Simulation summary

Formula	Symmetry	Functional	Calculated minimum direct energy gap [eV]
příbramite (CuSbSe$_{2}$)	-	PBE+D3(BJ)	0.735
TiSi$_{5}$C$_{6}$	P3m1	hybrid DFT (HSE06)	2.244